{"compound": "C5FeO5", "space_group": "#15", "system": "+1.2% biaxial strain in the (100) plane", "method": "HSE06+D3", "theoretical smallest direct gap [eV]": 4.950}
{"compound": "CaZnSiGeN4", "space_group": "#82", "system": "-1% biaxial strain in the (001) plane", "method": "hybrid DFT (HSE06)", "theoretical smallest direct gap [eV]": 4.035, "energy relative to the unstrained cell [meV/atom]": 1.013, "mean in-plane stress, positive in tension [GPa]": -1.353}
{"compound": "Ca4Hf3O10", "space_group": "#139", "method": "hybrid DFT (HSE06)", "theoretical smallest direct gap [eV]": 5.564}
{"compound": "InAsS3Se", "space_group": "#1", "method": "DD-RSH-CAM", "theoretical smallest direct gap [eV]": 3.563}
{"compound": "CdB2O4", "space_group": "#87", "system": "-3.6% uniaxial strain along [001], other dimensions held", "method": "DD-RSH-CAM", "theoretical smallest direct gap [eV]": 7.023}
{"compound": "PbCO3", "space_group": "#59", "system": "on the lattice of BaCO3", "method": "DFT (r2SCAN)", "theoretical smallest direct gap [eV]": 3.921, "expt.": "unstrained PbCO3 (Pnma): band gap = 4.4 eV"}
{"compound": "BaHTeI", "space_group": "#186", "method": "PBEsol+D3(BJ)", "theoretical smallest direct gap [eV]": 2.487}
{"compound": "ZnAsP", "space_group": "#24", "method": "hybrid DFT (HSE06)", "theoretical smallest direct gap [eV]": 2.262}
{"compound": "In3Ga3Se4Te2", "space_group": "#8", "method": "vdW-DF2", "theoretical smallest direct gap [eV]": 0.369}
{"compound": "BeZn3S3Se", "space_group": "#8", "method": "N12", "theoretical smallest direct gap [eV]": 2.663}
{"compound": "WAlO4", "space_group": "#12", "system": "+1.2% biaxial strain in the (001) plane", "method": "r²SCAN0", "theoretical smallest direct gap [eV]": 3.348}
{"compound": "CAl4F6O", "space_group": "R3m", "method": "HSE06+D3(BJ)", "theoretical smallest direct gap [eV]": 3.615}
{"compound": "Na3Ca3Sb2Bi", "space_group": "#189", "method": "DFT-PBEsol", "theoretical smallest direct gap [eV]": 0.617}
{"compound": "4H-SnS2", "system": "at 2 GPa", "method": "HSE06+D3(BJ)", "theoretical smallest direct gap [eV]": 2.315, "median energy of the optical transitions [eV]": 6.572, "expt.": "SnS2 (CdI2 type (C6), P-3m1) at ambient pressure: smallest direct gap = 2.88 eV (direct transition, optical absorption)"}
{"compound": "Cd3Zn5S4Se4", "space_group": "P3m1", "system": "at 2 GPa", "method": "TASK", "theoretical smallest direct gap [eV]": 2.269}
{"compound": "In2GaAlN4", "space_group": "Imm2", "method": "DFT-PBEsol", "theoretical smallest direct gap [eV]": 0.581}